Calculated properties

When thermal ALD of ZrSi2 on Si-terminated ZrSi2(021) (axes c < a < b) from Zr(N(CH3)2)4, then SiHCl3, then H2 (doses: 10 Pa for 2 s then 100 Pa for 10 s then 100 Pa for 10 s, with 5 s purges) is calculated with a mean-field microkinetic model on optB88-vdW//rev-vdW-DF2 (worse than guessing on published processes) (remark: this model missed its lab check; growth from the precursor alone may be false; the model has no sink for the precursor's carbon, so any that stays limits growth; saturation is unsure, as dense layers rebuild the surface; self-limited growth, off the film's composition, with solid ZrC favoured; the precursor alone deposits more if its residues can form a compound; growth that counts as self-limited may still rise with the dose), the net number of Si atoms deposited per unit area per cycle at 400 °C is 0.00 atoms/nm² and the net number of Zr atoms deposited per unit area per cycle at 400 °C is 12 atoms/nm².
When thermal ALD of TiSi2 on Si-terminated C49-TiSi2(021) (axes a < c < b) from Ti(C6H6)2, then SiHCl3, then H2 (doses: 10 Pa for 2 s then 100 Pa for 10 s then 100 Pa for 10 s, with 5 s purges) is calculated with a mean-field microkinetic model on r2SCAN+rVV10//rev-vdW-DF2 (worse than guessing on published processes) (remark: this model missed its lab check; growth from the precursor alone may be false; the model has no sink for the precursor's carbon, so any that stays limits growth; some by-products' volatility is assumed; no growth of TiSi2, with solid SiC favoured; that may be false, as this functional puts deposition too far uphill; the lack of growth may be false, as a ligand can't leave in the model), the net number of Si atoms deposited per unit area per cycle at 100 °C is 0.00 atoms/nm², the net number of Ti atoms deposited per unit area per cycle at 100 °C is 0.00 atoms/nm², the net number of Si atoms deposited per unit area per cycle at 200 °C is 0.00 atoms/nm², the net number of Ti atoms deposited per unit area per cycle at 200 °C is 0.00 atoms/nm², the net number of Si atoms deposited per unit area per cycle at 300 °C is -0.027 atoms/nm² and the net number of Ti atoms deposited per unit area per cycle at 300 °C is -0.014 atoms/nm².